{"formula": "Ge", "sg": "Fd-3m", "case": "Ga on Ge's site at the Lomer edge dislocation, Burgers vector 1/2⟨110⟩, line along ⟨110⟩, glide plane (001), core structure: 5/7 ring, one defect per 16.1 Å of line", "xc": "HSE06 on r²SCAN geometries", "remark": "not checked against measurements; an electronic state is unsure; the crystal between the cell's cores is strongly sheared", "stable q (core site, E_F 12% of the way from VBM to CBM) [e]": -1, "most stable charge state in the bulk with the Fermi level 12% of the way up the gap [e]": -1}
{"formula": "Si", "sg": "Fd-3m", "case": "substitutional Sb on the Si site at the 30° Shockley partial dislocation, Burgers vector 1/6⟨112⟩, line along ⟨110⟩, glide plane (111), core structure: glide set, with its core atoms paired along the line, one defect per 15.4 Å of line", "xc": "HSE06 on r²SCAN geometries", "remark": "not checked against measurements", "most stable charge state at the dislocation core with the Fermi level at mid-gap [e]": 1, "most stable charge state in the bulk with the Fermi level at mid-gap [e]": 1}
{"formula": "Ir_i in amorphous HfSiO4", "case": "Fermi level at mid-gap", "xc": "HSE06 on r²SCAN geometries", "remark": "not checked against measurements; a learned potential made the glass", "ground-state charge state [e]": 1}
{"formula": "Li interstitial in a-SiBCN with 8% H", "case": "Fermi level at mid-gap", "xc": "HSE06 on r²SCAN geometries", "remark": "not checked against measurements; the glass is a bond-switching model; the guest binds to a flaw of the glass in some cells", "ground-state charge state [e]": 1}
{"formula": "an extra Li atom in amorphous Si3N4", "case": "Fermi level at mid-gap", "xc": "PBEsol on r²SCAN geometries", "remark": "not checked against measurements; a learned potential made the glass; the guest binds to a flaw of the glass in some cells", "ground-state charge state [e]": 1}
{"formula": "Cu_i in amorphous CaMgSi2O6", "case": "Fermi level at mid-gap", "xc": "r²SCAN", "remark": "not checked against measurements; a learned potential made the glass", "ground-state charge state [e]": 1}
{"formula": "extra magnesium atom in phosphosilicate glass with a 1:8 P-to-Si ratio", "case": "Fermi level at mid-gap", "xc": "HSE06 on r²SCAN geometries", "remark": "not checked against measurements; the glass is a bond-switching model; no lower charge was tried", "ground-state charge state [e]": 0.00}
{"formula": "Al interstitial in a-SiOCN with 11% H", "case": "Fermi level at mid-gap", "xc": "PBEsol on r²SCAN geometries", "remark": "not checked against measurements; the glass is a bond-switching model", "ground-state charge state [e]": 1}
{"formula": "an extra Ru atom in amorphous sp²-bonded BN", "case": "Fermi level at mid-gap", "xc": "HSE06 on r²SCAN geometries", "remark": "not checked against measurements; the glass is a bond-switching model", "ground-state charge state [e]": 0.00}
{"formula": "Ir_i in amorphous HfO2", "case": "Fermi level at mid-gap", "xc": "r²SCAN", "remark": "not checked against measurements; a learned potential made the glass", "ground-state charge state [e]": 1}
{"formula": "extra Mg atom in densified amorphous SiO2", "case": "Fermi level at mid-gap", "xc": "r²SCAN", "remark": "not checked against measurements; the glass is a bond-switching model", "ground-state charge state [e]": 2}
{"formula": "Tl_i in amorphous InGaZnO4", "case": "Fermi level at mid-gap", "xc": "r²SCAN", "remark": "not checked against measurements; a learned potential made the glass; the cell was lower at charge +2, which isn't counted; charge or spin leaves the guest in some cells", "ground-state charge state [e]": 1}
{"formula": "Mo interstitial in hydrogenated amorphous silicon nitride (a-SiN:H, 20 at.% H)", "case": "Fermi level at mid-gap", "xc": "PBEsol on r²SCAN geometries", "remark": "not checked against measurements; the glass is a bond-switching model; no lower charge was tried; this method may prefer other sites", "ground-state charge state [e]": 0.00}
{"formula": "GaN", "sg": "P6_3mc", "case": "N-site O at a c-type TSD, Burgers vector [0001], line along [0001], lowest core structure found, one defect per 10.4 Å of line", "xc": "HSE06 on r²SCAN geometries", "remark": "not checked against measurements", "most stable charge state at the dislocation core with the Fermi level at mid-gap [e]": 1, "most stable charge state in the bulk with the Fermi level at mid-gap [e]": 1, "ε(+1/-1) − E_VBM,bulk at the core [eV]": 2.44}
{"formula": "one excess La atom in organosilicate low-k dielectric (SiCOH) with 1/4 of bridges as CH2", "case": "Fermi level at mid-gap", "xc": "HSE06 on r²SCAN geometries", "remark": "not checked against measurements; the glass is a bond-switching model", "ground-state charge state [e]": 1}
{"formula": "GaAs", "sg": "F-43m", "case": "Te_As at the As core of the 30° Shockley partial dislocation, Burgers vector 1/6⟨112⟩, line along ⟨110⟩, glide plane (111), core structure: glide set, with its core atoms paired along the line, one defect per 16.0 Å of line", "xc": "HSE06 on r²SCAN geometries", "remark": "not checked against measurements", "most stable charge state at the dislocation core with the Fermi level at mid-gap [e]": -1, "most stable charge state in the bulk with the Fermi level at mid-gap [e]": 1}
{"formula": "an extra Mg atom in hydrogenated amorphous silicon carbonitride (SiCN:H) with 39% H", "case": "Fermi level at mid-gap", "xc": "r²SCAN", "remark": "not checked against measurements; the glass is a bond-switching model; no lower charge was tried", "ground-state charge state [e]": 0.00}
{"formula": "single In interstitial in borosilicate glass containing four B per 15 Si atoms", "case": "Fermi level at mid-gap", "xc": "r²SCAN", "remark": "not checked against measurements; the glass is a bond-switching model", "ground-state charge state [e]": 1}
{"formula": "Na_i in amorphous SiO2", "case": "Fermi level at mid-gap", "xc": "DD-PBE0 on r²SCAN geometries", "remark": "not checked against measurements; a learned potential made the glass", "ground-state charge state [e]": 1}
{"formula": "an extra Na atom in amorphous Si4O5N2", "case": "Fermi level at mid-gap", "xc": "HSE06 on r²SCAN geometries", "remark": "not checked against measurements; a learned potential made the glass", "ground-state charge state [e]": 1}
{"formula": "amorphous BN (sp²-bonded) containing one interstitial K atom", "case": "Fermi level at mid-gap", "xc": "PBEsol on r²SCAN geometries", "remark": "not checked against measurements; the glass is a bond-switching model; the guest binds to a flaw of the glass in some cells; this method may prefer other sites", "ground-state charge state [e]": 1}
{"formula": "Mo_i in amorphous Si4O5N2", "case": "Fermi level at mid-gap", "xc": "HSE06 on r²SCAN geometries", "remark": "not checked against measurements; a learned potential made the glass; no lower charge was tried", "ground-state charge state [e]": 0.00}
{"formula": "SiC", "sg": "P6_3mc", "case": "C vacancy in the core of the C-core 90° partial of Shockley type on the basal plane, 4H polytype, Burgers vector 1/3⟨1-100⟩, line along ⟨11-20⟩, glide plane (0001), core structure: glide set, with the double-period reconstruction, one defect per 12.3 Å of line", "xc": "HSE06 on r²SCAN geometries", "remark": "not checked against measurements", "most stable charge state at the dislocation core with the Fermi level at mid-gap [e]": 0.00, "most stable charge state in the bulk with the Fermi level at mid-gap [e]": 2, "ε(+2/+1) − E_VBM,bulk at the core [eV]": 0.63, "ε(+1/0) − E_VBM,bulk at the core [eV]": 0.69, "ε(0/-2) − E_VBM,bulk at the core [eV]": 2.49, "ε(+2/+1) − E_VBM in the bulk [eV]": 1.67}
{"formula": "one excess Rh atom in hydrogenated a-SiCN at 39 at.% H", "case": "Fermi level at mid-gap", "xc": "r²SCAN", "remark": "not checked against measurements; the glass is a bond-switching model; no lower charge was tried", "ground-state charge state [e]": -1}